Simulation summary

Formula; Symmetry; System; Method; Lowest of the three local vibrational mode energies of I (host atoms fixed) [meV]; I LVM energy (middle of 3 modes, fixed host) [meV]; Vibrational quantum hν of I in a rigid host (stiffest of three modes) [meV]
Al; Fm-3m; I trapped at a vacancy, I next to 12 Al; r2SCAN meta-GGA; 13; 13; 13